First-principles data

compound; space group; case; theory; remark; result
SbGa3Se4Te2; Cm; -; HSE06; -; mean atomic volume 30.4 A^3/atom
CrCo5; Cmmm; -; r2SCAN; -; total magnetic moment per atom 1.78 μB/atom
alpha-SeO2; -; -; CHGNet 0.3.0+D3(BJ) (machine-learned potential); without LO-TO splitting; top zone-centre optical mode 824 cm⁻¹
tetragonal Pb2Fe2OS2F2; I4/mmm; external pressure of 6 GPa; HISS; doubtful; calculated bandgap 2.12 eV
tetragonal ordered BeSe0.4Te0.6; I-4m2; -; PBEsol; -; "min. optical phonon freq. at Γ (imag. as negative) 68.58 cm⁻¹; average high-frequency dielectric constant 7.066; direction-averaged lattice contribution to the thermal conductivity at 300 K 38.98 W/(m K); phonon thermal conductivity κph in the plane normal to c at 300 K 46.69 W/(m K); isotopically pure lattice thermal conductivity κ_pure at 300 K, averaged over x, y and z 57.43 W/(m K); mean long-wavelength refractive index 2.658"
tetragonal MgPtPd2; P4/mmm; -; HSE06; -; min. optical phonon freq. at Γ (imag. as negative) 120.7 cm⁻¹
trigonal TiMo3S2Se6; P3m1; biaxially strained by -1.5% in the (0001) plane; rVV10; -; calculated bandgap 0.00 eV
rhombohedral WSnS2Se2; R3m; -; r2SCAN; -; average DOS within approximately ±0.2 eV of the Fermi level 0.142 states/eV per atom
L12 TiPd3; -; biaxially strained by +1.5% in the (111) plane; HISS; -; min. optical phonon freq. at Γ (imag. as negative) 102.9 cm⁻¹
MoPt2; Immm; -0.8% biaxial strain in the (100) plane; r2SCAN; -; min. optical phonon freq. at Γ (imag. as negative) 111.3 cm⁻¹
tetragonal Sr2WMoO8; I-4; -; vdW-DF-cx+U; -; calculated bandgap 4.09 eV
orthorhombic TaWAs2; Imm2; -; LDA; without LO-TO splitting; top zone-centre optical mode 286 cm⁻¹
orthorhombic Cs2Sn2Br5Cl; Pmc2_1; -; PET-OMAD-S+D3(BJ) (machine-learned potential); doubtful: the cell and its end members may not have kept one structure; formation energy referenced to the Pnma phases of CsSnBr3 and CsSnCl3 6.892 meV/atom
tetragonal AgHg2BSe4; I-4; biaxially strained by +1.6% in the (001) plane; MACE-MPA-0 (machine-learned potential); -; mean atomic volume 25.3 A^3/atom
tetragonal Zn2SnSiN4; I-4; -; PBEsol; without LO-TO splitting; top zone-centre optical mode 777 cm⁻¹
trigonal GaBNP; P3m1; biaxially strained by -3% in the (10-10) plane; PBEsol; -; mean atomic volume 11.2 A^3/atom
tetragonal Hf4MoPd; P4/mmm; -; MACE-MPA-0 (machine-learned potential); -; "modulus of rigidity (Hill average) 41.41 GPa; Young's modulus (Voigt–Reuss–Hill average) 112.5 GPa; elastic constant C11 177.6 GPa; elastic constant C12 93.85 GPa; elastic constant C13 116.1 GPa; elastic constant C33 192.4 GPa"
hexagonal HfZr2; P-6m2; -; SCAN; -; "average DOS within approximately ±0.2 eV of the Fermi level 0.951 states/eV per atom; average Fermi velocity 3.346 10⁵ m/s"
orthorhombic Fe5Co; Cmmm; at the lattice parameters of Fe5Ir; r2SCAN; -; calculated bandgap 0.00 eV
cubic HfFe5; F-43m; external pressure of 5 GPa; HSE06; -; "average DOS within approximately ±0.2 eV of the Fermi level 0.176 states/eV per atom; spin polarization ratio near the Fermi energy 47.59 %; largest single-site spin moment (m_max) 3.156 Bohr magnetons"
Pt; Fm-3m; -; WC+SOC; -; average DOS within approximately ±0.4 eV of the Fermi level 1.440 states/eV per atom
LaNi2As2; Fmmm; -; optB88-vdW; -; average DOS within approximately ±0.4 eV of the Fermi level 0.585 states/eV per atom
tetragonal RbClF; I4/mmm; -; mBJ; doubtful; mh* (harmonic average over directions) 6.223 m₀
ZrSn2S5Se; P3m1; -; HSE06+D3(BJ); -; calculated bandgap 1.27 eV
rhombohedral ScZnAlO4; R3m; -; PBEsol; -; electron effective mass 0.40 m₀
tetragonal TaNbCu3In3; P4mm; -; r2SCAN; -; average DOS within approximately ±0.2 eV of the Fermi level 0.478 states/eV per atom
monoclinic Au6In; C2/m; -; PBEsol; -; bulk modulus B0 155 GPa
monoclinic Sr2YNbO6; C2/m; -; PBEsol; -; bulk modulus B0 147 GPa
hexagonal La2Cu2GeAl; P-6m2; -; HSEsol; -; average DOS within approximately ±0.2 eV of the Fermi level 0.403 states/eV per atom
orthorhombic Mg2Ir2Al; Immm; -; vdW-DF-C09; -; average DOS within approximately ±0.2 eV of the Fermi level 0.388 states/eV per atom
tetragonal Sr4PbSe5; I4/m; -; mBEEF; -; mh* (harmonic average over directions) 0.391 m₀
tetragonal ordered ZnSe0.8Te0.2; I-4m2; biaxially strained by -2% in the (100) plane; PBEsol; -; mean atomic volume 22.8 A^3/atom